Calculated properties

Calculations on La2O6ScTi (No. 123) (lattice parameters set to La2ScAlO6 values) with DFT-PBE yield an average DOS within approximately ±0.2 eV of the Fermi level of 0.458 states/eV per atom.
Calculations on Al3Ir (No. 194) with DFT-PBE yield an average DOS within approximately ±0.2 eV of the Fermi level of 0.240 states/eV per atom.
Calculations on Re2SSeTe2 (No. 156) with DFT (LDA) yield an average DOS within approximately ±0.2 eV of the Fermi level of 0.915 states/eV per atom.
With DFT-PBE, we obtain for MnNiAgGa (P4mm) an average DOS within approximately ±0.2 eV of the Fermi level of 0.577 states/eV per atom, a mean magnitude of the group velocity on the Fermi surface of 3.715 10⁵ m/s, a spin polarization near the Fermi level of -31.38 % and a largest atomic spin magnetic moment of 3.086 μ_B.